LDA predicts that the (100) surface of PtPd5 (space group C2/m) (6.7 Å film) has a density of states within about 0.2 eV of the Fermi level of 2.482 states/eV per atom. LDA predicts that the (101) surface of MgHf2Ir3 (space group P4/mmm) (15.0 Å film) has a density of states within about 0.2 eV of the Fermi level of 0.493 states/eV per atom. PBEsol gives the (100) facet of RhIr₂Te₆ (space group C2/m) (film thickness 10.0 Å) a density of states within about 0.2 eV of the Fermi level of 0.482 states/eV per atom. LDA predicts that the (110) facet of TiVMoCo (space group F-43m) (film thickness 8.4 Å) has a density of states within about 0.2 eV of the Fermi level of 0.953 states/eV per atom. LDA predicts that the (001) facet of Ag₄SnSe₅ (space group I4/m) (film thickness 8.2 Å) has a density of states within about 0.2 eV of the Fermi level of 0.531 states/eV per atom. r2SCAN+D3(BJ) predicts that a free-standing 2D crystal of ScTe₃ (space group Cmcm) (2 monolayers) has a density of states within about 0.2 eV of the Fermi level of 0.218 states/eV per atom. HSE06 predicts that the (110) surface of CoPtCu (space group P4mm) (3.8 Å film) has a density of states within about 0.2 eV of the Fermi level of 0.279 states/eV per atom, a spin polarisation near the Fermi level of -25.59 % and a largest spin moment on one atom of 2.343 μB. optB88-vdW predicts that the (100) facet of TaNi₄Ga (space group C2/m) (film thickness 6.4 Å) has a density of states within about 0.2 eV of the Fermi level of 0.654 states/eV per atom. LDA gives a thin (010)-oriented layer of TiRu₃Al₂ (film thickness ~13 Å, {110}-oriented with respect to the parent cubic axes, Ge in place of the outermost Al) a density of states within about 0.2 eV of the Fermi level of 0.562 states/eV per atom. r2SCAN gives a (11-20) film of LiCrSe2 (about 7 Å thick ({110} on the underlying cubic axes), with K for the outermost Li) a density of states within about 0.2 eV of the Fermi level of 0.151 states/eV per atom, a spin polarisation near the Fermi level of 100 % and a largest spin moment on one atom of 3.155 μB. r2SCAN predicts that the (100) facet of Mn₂Ni₄Zn₃ (space group C2/m) (film thickness 11.2 Å) has a density of states within about 0.2 eV of the Fermi level of 0.480 states/eV per atom, a spin polarisation near the Fermi level of -25.49 % and a largest spin moment on one atom of 4.012 μB. GAM gives In₂Sn₅ (space group Immm) a density of states within about 0.2 eV of the Fermi level of 0.514 states/eV per atom. r2SCAN+SOC gives the (110) facet of ZrRhAu (space group I4mm) (film thickness 12.1 Å) a density of states within about 0.2 eV of the Fermi level of 0.561 states/eV per atom. r2SCAN+SOC predicts that the (100) surface of LaRhPF (space group P4/nmm) (9.7 Å film) has a density of states within about 0.2 eV of the Fermi level of 0.276 states/eV per atom. HSE03 gives the (100) facet of trinickel silicide (Ni₃Si) (space group I4/mmm) (film thickness 7.0 Å) a density of states within about 0.2 eV of the Fermi level of 0.637 states/eV per atom. r2SCAN predicts that the (100) facet of Y₄Ru₃Ni (space group I4/mmm) (film thickness 4.7 Å) has a density of states within about 0.2 eV of the Fermi level of 0.963 states/eV per atom.